the Mo adatom on Si-precovered Mo(110) (14.3 Si/nm²) (1.12 nm² cell) was studied in optB88-vdW//rev-vdW-DF2 (remark: the same calculation in rev-vdW-DF2 missed its lab check on clean surfaces; the surface itself rearranges), where its formation energy referenced to solid Mo equals 0.09 eV and its ΔE_ads relative to the clean surface (positive = weaker adsorption) equals -0.94 eV. gaseous HfCl4(CO)⁻ (doublet, anion of: carbonyltetrachlorohafnium) was studied in ωB97X-D3(BJ), where its maximum Cl–Hf–Cl valence angle equals 160 degrees.